Computed values

Hf₂N₂Ti in C2/m, (201) slab
functional: r2SCAN meta-GGA
specific surface energy: 2.05 J/m^2

CdMg₃Th₂ in P6₃/mmc, (101̄0) slab
functional: r²SCAN+rVV10
specific surface energy: 1.16 J/m^2

As₃Y₄ in I4̄3d, (310) slab
functional: r²SCAN+D4
specific surface energy: 1.15 J/m^2

Cu₂O₄Y in C2/c, (110) slab
functional: r2SCAN meta-GGA
remark: may be polar
specific surface energy: 1.54 J/m^2

ReTa₂Tc in Fm3̄m, (331) slab
functional: r2SCAN meta-GGA
specific surface energy: 3.56 J/m^2

O₇Ru₂Tl₂ pyrochlore, (110) slab
functional: r2SCAN meta-GGA
specific surface energy: 0.98 J/m^2

GaNi₂Sc in P6₃/mmc, (0001) slab, NSP calculation
functional: r2SCAN meta-GGA
specific surface energy: 1.56 J/m^2

CrMo17N36 in R3m, (11-20) surface, no spin
functional: r2SCAN meta-GGA
specific surface energy: 3.26 J/m^2